Simulation summary

r2SCAN+rVV10//rev-vdW-DF2 run on the reaction Si3H8* → SiH3SiH2* + SiH3* on Si-terminated tetragonal WSi2(112) precovered with 14.5 Si per nm², 1.24 nm² cell (remark: the same calculation in rev-vdW-DF2 missed its lab check on clean surfaces' barriers; an adsorbed state may be short-lived; the surface itself rearranges; the layer rearranges into a lower form than its reference; the search may have missed a lower arrangement of the layer) finished: reverse barrier height, Eb,rev, from products at infinite separation on the surface = 2.57 eV
r2SCAN run on GaP (gallium(III) phosphide), Ir_{Ga} defect, overall spin moment 0 μB when the defect charge is 0, 1 μB when it is -1, metastable arrangement when it is -1 (remark: the spin is unsure; from an extrapolated curve; such barriers missed their lab check, and real ones can be far lower) finished: classical electron capture barrier at charge 0 from the configuration coordinate diagram = 1.17 eV
r2SCAN+rVV10 on rescaled r2SCAN geometries run on Ru2Al3 (I4/mmm), He trapped at a vacancy of Al, the lowest of the inequivalent Al sites, He next to 9 Al and 5 Ru, including the vacancy's formation, He taken from He gas, removed Al referred to the pure element (remark: not checked against measurements) finished: heat of solution without zero-point correction = 5.03 eV, solution energy including r2SCAN zero-point energy = 5.12 eV
PBEsol on HSE06 geometries run on monoclinic HfO2 (P21/c), Mg on Hf's site next to W on Hf's site, charge +1, spin 1/2, about C1 symmetry (remark: this charge is never the stable one) finished: net spin magnetization summed over all Hf sites = -0.03 electrons, net spin magnetization summed over all Mg sites = 0.00 electrons, net spin magnetization summed over all O sites = 1.04 electrons, net spin magnetization summed over all W sites = 0.00 electrons
r2SCAN+rVV10 run on antiparallel bilayer of H-WTe2 in AbA BaB stacking, atomic planes listed from the bottom, A/B/C for anions and a/b/c for cations (remark: not checked against measurements) finished: VB edge position at K relative to E_vac on the upper side = -4.836 eV, layer-projected weight of the valence band maximum (VBM) on layer 1 from the bottom = 50 %, layer-projected weight of the valence band maximum (VBM) on layer 2 from the bottom = 50 %, E_CBM at K w.r.t. the vacuum above the top surface = -3.710 eV, fraction of the CBM state localized on layer 1 from the bottom = 50 %, fraction of the CBM state localized on layer 2 from the bottom = 50 %
transition-state theory on RPBE with r2SCAN+rVV10's prefactor run on isolated Bi adatom at a close-packed step edge of Ir(100) (remark: the same calculation in r2SCAN+rVV10 missed its lab check on barriers) finished: rate constant k(25 °C) per path for descent of the step by hopping = 5.6e-07 s⁻¹, rate constant k(100 °C) per path for descent of the step by hopping = 0.0029 s⁻¹, rate constant k(250 °C) per path for descent of the step by hopping = 51 s⁻¹, rate constant k(400 °C) per path for descent of the step by hopping = 11000 s⁻¹
r2SCAN+rVV10 run on isolated Br atom on free-standing 1L h-BN with a hexagonal six-atom pore whose 6 rim atoms are each bonded to one H, at the saddle point for passage through the sheet (remark: within the noise) finished: guest-only harmonic frequency, 3rd highest mode (sheet fixed, imaginary shown negative) = -18 1/cm
LAK on r2SCAN geometries run on BP (F-43m) with O on 3.12% of the P sites (1.3×10²¹ cm⁻³), periodic array of neutral dopants, at the undoped r2SCAN lattice, site symmetry 3m, no spin-orbit coupling (remark: not checked against measurements; other states lie between the host-like edges) finished: calculated Eg(doped) − Eg(undoped), taken between host-like band edges = 0.176 eV
DD-RSH-CAM run on ordered GeSe0.75S0.25 (P-1, #2), Mg_{i} defect, alloy with an ordered atomic arrangement (remark: the guest may have taken a host atom's site) finished: nearest-neighbour Mg–S distance, charge state 0 = 2.38 Å
HSE06 run on ordered Hf0.5Zr0.5O2 (P-1, #2), Re_{Hf} defect, alloy with an ordered atomic arrangement finished: emission linewidth at 300 K for hole capture by the 0 charge state = 0.74 eV
rev-vdW-DF2 run on CHCCCH* → CHCCC* + H* on Al/Ru-terminated RuAl(110) (remark: not checked against measurements) finished: reaction energy for separately adsorbed reactants and products = 0.15 eV
r2SCAN run on 4H-silicon carbide, C_{Si}-Ga_{Si}, 4H polytype, charge 0, Cs symmetry, local vibrational mode: the 3rd highest of 3, mostly of atoms other than the defect's C, in a phonon gap (remark: its lab check passed, but had no case like this) finished: harmonic vibrational frequency = 662 1/cm, harmonic frequency with ¹³C substituted for ¹²C at the defect C atom = 661 1/cm, harmonic vibrational frequency with carbon-13 substituted for carbon-12 at a neighboring site 1.69 Å from the defect's carbon atom = 651 1/cm
LAK on r2SCAN geometries run on amorphous indium gallium zinc oxide with an atomic ratio of In:Ga:Zn = 3:2:1, Zn atom (bonded to 4 O; to 5 O without the defect; 1.94 Å from the defect) at an O vacancy (charge 0; the missing O was bonded to 3 In and 1 Zn; nearest metals In at 1.9 Å, Zn at 1.9 Å, In at 2.1 Å, In at 3.2 Å and Zn at 3.5 Å) (remark: such values missed their lab check; a learned potential made the glass; it may ionize in a larger cell) finished: ⁶⁷Zn quadrupolar coupling constant C_Q = 20.9 MHz
r2SCAN run on TaAl3 (tantalum trialuminide) (I4/mmm, #139), D022 lattice held at a constant hydrostatic pressure of 4 GPa and strained in tension along [100], other stresses relaxed, stress and strain counted from the state at pressure (remark: past the first instability in r2SCAN) finished: ΔV/V0 at 13.8% tensile strain = 7.3 %, ΔV/V0 at 14.6% tensile strain = 7.7 %, ΔV/V0 at 15% tensile strain = 7.7 %, ΔV/V0 at 15.6% tensile strain = 7.7 %, ΔV/V0 at 16.2% tensile strain = 6.9 %, ΔV/V0 at 17.5% tensile strain = 1.4 %
HSE06 run on beta-Ga2O3 (C2/m), Ca on Ga's site, on the Ga site with 6 O neighbours at a mean 2.00 Å, net spin 1 μB at charge 0 and 0 μB at charge -1 (remark: from an extrapolated curve; such barriers missed their lab check, and real ones can be far lower) finished: Marcus activation energy for electron capture by the defect in charge state 0 = 1.22 eV
HSE06 ΔSCF on r2SCAN+rVV10 geometries run on surface of dried amorphous SiO2, with exposed Si atoms under strain and 1.4 free OH per square nanometre, Cl atom (in Cl5Ta; bonded to Ta; Cl-Ta 2.32 Å; one of 3 alike) of reacted TaCl5 (inserted into a surface Si-O bond), θ = 0.69 nm⁻² (remark: not checked against measurements; one small patch, and a learned potential made the glass; the surface is metastable, as it has a lower form; other products may be lower) finished: EB(Cl 2p3/2) minus mean EB of the 5 Cl bonded to Ta in gaseous TaCl5 = -1.51 eV
r2SCAN+rVV10 run on one Si atom on free-standing monolayer 1H-WS2 lacking two S atoms, one from each face and as near each other as possible, at its landing spot on the sheet (remark: bonds of the sheet break open) finished: calculated electronic bandgap at the Gamma point (periodic sheet, 79 atoms) = 1.27 eV
rev-vdW-DF2 run on bare GaN(10-10), ordered monolayer of the carboxylic acid C7H5F9O2 (R-COOH → RCOO* + H*, R = 1H,1H,2H,2H-perfluorohexyl, H* on a surface anion), 3.04 molecules per nm², 1 per cell (remark: this kind of calculation missed its lab check; such tilts were far too large) finished: tail tilt angle θ from the surface normal = 49 degrees
RPBE run on diffusion of the interstitial B along the coincidence interface of tetragonal MoSi2(110) with N-terminated TiN(111), 4:9 heterointerface supercell, azimuthal angle 0.1°, misfit strain of 0.9% and 0.6% accommodated in TiN (remark: the same calculation in r2SCAN missed its lab check; an idealized interface; some host atoms leave their sites in the lowest form) finished: energy change on moving the defect from bulk MoSi2 to the boundary (negative if energetically favourable) = -2.48 eV
harmonic transition-state theory on RPBE//rev-vdW-DF2 run on reaction ScCp2Cl* → ScCpCl* + (Cp)* on Al/Sc-terminated Al3Sc(111) precovered with 10.3 Sc per nm², lateral cell area: 2.03 nm² (remark: the program warned about an electronic state; an adsorbed state may be short-lived; it may split as it lands; DFT didn't follow the whole path; may be too fast, as any rise to the separated fragments isn't counted) finished: 200 °C forward rate constant, log10(k/s⁻¹) = 7.1, 300 °C forward rate constant, log10(k/s⁻¹) = 8.1, 400 °C forward rate constant, log10(k/s⁻¹) = 8.9
r2SCAN+rVV10//rev-vdW-DF2 run on reaction Pt(CH3)3(Cp)* → Pt(CH3)2(Cp)* + CH3* on Si-terminated PtSi(011) (axes b < a < c) precovered with 17.7 Pt per nm², lateral cell area: 1.58 nm² (remark: the same calculation in rev-vdW-DF2 missed its lab check on clean surfaces' barriers; the barrier may be far too high, as the path may not begin at the reactant's lowest pose) finished: TS energy vs. gas-phase reactant = -1.21 eV
harmonic transition-state theory on optB88-vdW//rev-vdW-DF2 run on reaction Rh(CH2CHCHCH2)(Cp)* → Rh(CH2CHCHCH2)* + (Cp)* on Rh(111) precovered with 12.7 H per nm², lateral cell area: 1.57 nm² (remark: the same calculation in rev-vdW-DF2 missed its lab check on clean surfaces' barriers; may be too fast, as any rise to the separated fragments isn't counted) finished: log10 of the unblocked reaction probability per gas-surface encounter at 300 °C (no blocking by the layer) = 0.0
PBEsol ΔSCF on r2SCAN+rVV10 geometries run on bare Cu(111), N atom (bonded to 2 H and C, and to Cu of the surface) of intact adsorbed (3-aminopropyl)triethoxysilane, coverage 0.67 per nm² (remark: its lab check passed, but had no case like this) finished: N 1s BE (vs. EF, one-point calibration to experiment) = 399.70 eV
r2SCAN+rVV10 run on freestanding (101)-oriented tetragonal HfO2 (P42/nmc) thin film with a thickness of 6 cation layers, indexed on a 3.6 × 3.6 × 5.2 Å cell, with 2 H2O taken up on each face, doped with 2 Al for Hf and 1 O vacancy per 45 Å² cell, dopants in the second cation layer at the face with the lower vacuum level before doping (remark: not checked against measurements; includes the doped film's leaving its phase; sensitive to the arrangement of H; the k-mesh can miss a band edge) finished: ionization potential, face with the higher vacuum level before doping = 6.92 eV, IP (face with the lower vacuum level prior to doping) = 4.27 eV, electron affinity at the face with the higher vacuum level before doping = 4.22 eV, EA on the side with the lower vacuum level before dopant incorporation = 1.56 eV, calculated band gap Eg (counting any surface states) = 2.71 eV
rev-vdW-DF2 run on HCOOH* + O* → HCOO* + OH* on Ru(10-15) (8.9 O/nm² precoverage), lateral cell area: 1.35 nm² (remark: this method missed its lab check on clean surfaces' barriers; the layer rearranges into a higher form than its reference, and a lower one may exist; the search may have missed a lower arrangement of the layer; the top lies below the separated reactants or products) finished: reverse barrier height, Eb,rev, from products at infinite separation on the surface = 0.80 eV, ΔEa,app (covered − clean), with gas-phase reference states = 1.17 eV
rev-vdW-DF2 run on dissociation of adsorbed Co(CH2CHCH2)(CO)3 into adsorbed Co(CH2CHCH)(CO)3 and H on Co/Si-terminated CoSi(100) with 6.4 preadsorbed Cl atoms per nm², lateral cell area: 1.56 nm² (remark: this method missed its lab check on clean surfaces' barriers; the surface itself rearranges; the layer rearranges into a higher form than its reference, and a lower one may exist; the barrier may be too high, as the path starts above the reactants' lowest state) finished: reaction barrier measured from the adsorbed reactant = 0.76 eV
HSE06-D3(BJ)//r2SCAN+rVV10 run on a-ZrF4, reaction Zr* + 4 F* + Zn(C2H5)2(g) → Zr vacancy + ZrF3(C2H5)(g) + ZnF(C2H5)(g) at a top Zr atom (originally bonded to 6 F), A = 1.39 nm² per surface cell (remark: r2SCAN+rVV10 missed its lab check on which materials etch; one site of one small amorphous model) finished: overall energy of reaction per atom etched = 3.84 eV
PBEsol run on rock-salt tantalum monocarbide (Fm-3m, #225), vacancy-mediated Ni diffusion on the Ta sublattice, path: the lowest for long-range travel (remark: a rival form or path lies close; it may have changed its form; not checked against measurements) finished: activation energy for migration in the most favorable orientation, (001) biaxial strain of -2% = 4.524 eV, activation energy for migration in the most favorable orientation, (001) biaxial strain of +2% = 3.686 eV, diffusion barrier for the most favourable orientation under uniaxial [100] loading, strain -1% = 4.118 eV, diffusion barrier for the most favourable orientation under uniaxial [100] loading, strain +1% = 3.909 eV
r2SCAN+rVV10 run on bare bixbyite Y2O3(111), etch step *YCl + HCl(g) → *YCl-Cl + H (on 1 O) (HCl splitting its H-Cl bond; once the site has reacted with 1 HCl), 1.94 nm² cell finished: ZPE correction to E_ads (before reaction) = 0.04 eV, zero-point energy difference, product minus isolated reactants = 0.14 eV
LAK on r2SCAN geometries run on amorphous indium gallium zinc oxide with an atomic ratio of In:Ga:Zn = 10:1:1, O atom (bonded to 3 In and 1 Ga; 2.65 Å from the defect) at an O vacancy holding two H (charge +2; as one H on metal and a hydroxyl; the missing O was bonded to 3 In and 1 Ga; nearest metals Ga at 1.8 Å, In at 2.2 Å, In at 2.5 Å, In at 2.8 Å and In at 3.6 Å) (remark: such values missed their lab check; a learned potential made the glass; includes a lasting rearrangement of the glass) finished: NQCC C_Q for ¹⁷O = -1.72 MHz
HSE06 on r2SCAN geometries run on amorphous oxide of In and Ga in the atomic ratio 2:1, O atom (bonded to 3 In and 1 Ga; 2.38 Å from the defect) at an O vacancy holding one H (charge +1; as H on metal; the missing O was bonded to 2 In and 1 Ga; nearest metals Ga at 2.0 Å, In at 2.1 Å, In at 2.2 Å, In at 3.4 Å and In at 3.6 Å) (remark: such values missed their lab check; a learned potential made the glass; includes a lasting rearrangement of the glass) finished: NQCC C_Q for ¹⁷O = 2.09 MHz
RPBE on rescaled r2SCAN geometries run on NbAs (niobium arsenide) (I41md, #109), freestanding 0.69-nm-thick (100)-oriented thin film, 4 atomic layers thick, top surface covered by an ordered nitrogen overlayer at 2.4 atoms nm⁻², T = 300 K, current ∥ [010] (remark: not checked against measurements; functionals differ widely on its moments) finished: ballistic conductance per unit width at E − EF = -0.2 eV = 2.83 G₀/nm, ballistic conductance per unit width at E − EF = -0.1 eV = 2.91 G₀/nm, ballistic conductance per unit width at E − EF = +0.1 eV = 1.67 G₀/nm, ballistic conductance per unit width at E − EF = +0.2 eV = 1.59 G₀/nm